Q: What does SevenNet-0 (machine-learned potential) give for a (0 0 1) slab of rock salt GaN (space group No. 225) (d_slab = 6.3 Å)?
A: The surface energy per unit area is 0.6 J/m².

Task: estimate the PBEsol result for a (1 0 0) slab of double perovskite LiSr2ReO6 (space group No. 87) (d_slab = 11.0 Å).
Answer: surface energy per unit area 1.1 J/m²

Q: What does PET-MAD-S 1.6 (machine-learned potential) give for a (11-20) slab of Li4AuCuSb2 (space group No. 160) (d_slab = 9.0 Å)?
A: The surface energy per unit area is 0.5 J/m².

Q: What does PET-OMAD-S (machine-learned potential) give for the (010) surface of SnGe2Te3 (space group Cm) (8.6 Å film)?
A: The surface energy per unit area is 0.3 J/m².

Task: estimate the MACE-MPA-0 (machine-learned potential) result for a (1 1 1) slab of Mn (space group No. 225) (d_slab = 10.1 Å).
Answer: surface energy per unit area 2.2 J/m²

Task: estimate the SCAN result for a (11-20) slab of Pb4SnSeTe4 (space group No. 160) (d_slab = 4.6 Å) (remark: doubtful: it includes the strain energy of another functional's geometry).
Answer: surface energy per unit area 0.2 J/m²

Task: estimate the PBE result for a (11-20) slab of w-BN (space group No. 186) (d_slab = 7.6 Å).
Answer: surface energy per unit area 2.2 J/m²

Q: What does PBEsol give for the (11-20) surface of HfSi (space group P63/mmc) (7.5 Å film) (remark: doubtful: it includes the strain energy of another functional's geometry)?
A: The surface energy per unit area is 1.8 J/m².

Task: estimate the RPBE+D3 result for a (11-20) slab of In2GaSb3 (space group No. 156) (d_slab = 9.0 Å) (remark: doubtful: it includes the strain energy of another functional's geometry).
Answer: surface energy per unit area 0.5 J/m²

Task: estimate the r2SCAN result for a (0 1 0) slab of CoNiGeSi (space group No. 31) (d_slab = 10.5 Å).
Answer: surface energy per unit area 2.3 J/m²

Task: estimate the rev-vdW-DF2 result for a (0 0 1) slab of W3Mo2 (space group No. 12) (d_slab = 14.9 Å) (remark: doubtful: it includes the strain energy of another functional's geometry).
Answer: surface energy per unit area 3.7 J/m²

Q: What does PET-MAD-S 1.6+D3(BJ) (machine-learned potential) give for a (11-20) slab of GaAl4P4As (space group No. 160) (d_slab = 7.8 Å)?
A: The surface energy per unit area is 1.1 J/m².

Task: estimate the WC result for a (1 1 0) slab of Fe5Co4Ni (space group No. 123) (d_slab = 7.9 Å) (remark: doubtful: it includes the strain energy of another functional's geometry).
Answer: surface energy per unit area 2.8 J/m²

Q: What does PBE give for a (11-20) slab of MoP (space group No. 187) (d_slab = 8.0 Å) (remark: doubtful: it includes the strain energy of another functional's geometry)?
A: The surface energy per unit area is 2.4 J/m².

As measured, MgO (Fm-3m) has a mean surface energy of 1.2 J/m² (approximate).
Task: estimate the PET-OMAD-S (machine-learned potential) result for a (10-10) slab of B4 MgO (d_slab = 11.4 Å).
Answer: surface energy per unit area 1.4 J/m²

Task: estimate the PBE result for the (101) surface of CuO (space group P42/mmc) (10.2 Å film).
Answer: surface energy per unit area 0.6 J/m²

Task: estimate the SevenNet-l3i5 (machine-learned potential) result for the (010) surface of Ti2GaSi (space group Pmc21) (10.2 Å film).
Answer: surface energy per unit area 1.9 J/m²

Q: What does PBE give for a (1 1 0) slab of cubic LuH2 (d_slab = 10.6 Å)?
A: The surface energy per unit area is 1.2 J/m².

Task: estimate the MS2 result for a (0 1 0) slab of ferroelectric NaNO2 (d_slab = 5.4 Å) (remark: doubtful: it includes the strain energy of another functional's geometry).
Answer: surface energy per unit area 0.4 J/m²

Task: estimate the LDA result for a (11-20) slab of AlGaO3 (space group No. 161) (d_slab = 7.3 Å).
Answer: surface energy per unit area 2.0 J/m²

Task: estimate the rigid-ion Morse (force field) result for a (0 0 1) slab of SnGeO4 (space group No. 88) (d_slab = 10.9 Å).
Answer: surface energy per unit area 0.8 J/m²

Task: estimate the r2SCAN result for the (11-20) surface of hcp Y (space group P63/mmc) (3.6 Å film) (remark: doubtful: it includes the strain energy of another functional's geometry).
Answer: surface energy per unit area 1.1 J/m²

Q: What does SevenNet-l3i5 (machine-learned potential) give for the (100) surface of CuSe2 (space group Pnnm) (7.5 Å film)?
A: The surface energy per unit area is 0.2 J/m².

Task: estimate the PBEsol result for a (0 0 1) slab of baddeleyite-type HfO2 (d_slab = 10.3 Å).
Answer: surface energy per unit area 1.7 J/m²

Measurements on TiO2 (rutile, P42/mnm) find a mean surface energy of 2.2 J/m² (calorimetry).
Q: What does PBE+U give for a (1 0 0) slab of bronze-phase TiO2 (d_slab = 17.3 Å)?
A: The surface energy per unit area is 0.8 J/m².

Task: estimate the WC result for the (11-20) surface of TlYS2 (space group R-3m) (7.9 Å film) (remark: doubtful: it includes the strain energy of another functional's geometry).
Answer: surface energy per unit area 0.7 J/m²

Task: estimate the r²SCAN+D3(BJ)-ATM result for a (1 1 0) slab of vacancy-ordered double perovskite Cs2PtBr6 (d_slab = 11.3 Å).
Answer: surface energy per unit area 0.2 J/m²

Task: estimate the PBE result for the (010) surface of WMo2 (space group Fmmm) (8.9 Å film) (remark: doubtful: it includes the strain energy of another functional's geometry).
Answer: surface energy per unit area 2.9 J/m²

Q: What does MACE-MPA-0 (machine-learned potential) give for a (0 1 0) slab of orthorhombic NiGe (d_slab = 6.9 Å)?
A: The surface energy per unit area is 1.3 J/m².

Task: estimate the PBE result for a (11-20) slab of layered LiMoO2 (space group No. 166) (d_slab = 8.3 Å) (remark: doubtful: it includes the strain energy of another functional's geometry).
Answer: surface energy per unit area 1.5 J/m²

Task: estimate the PBE result for a (10-10) slab of HfZr (space group No. 166) (d_slab = 5.5 Å).
Answer: surface energy per unit area 1.6 J/m²

Q: What does PET-OMat-S (machine-learned potential) give for the (100) surface of costibite CoSbS (space group Pmn21) (3.6 Å film)?
A: The surface energy per unit area is 0.6 J/m².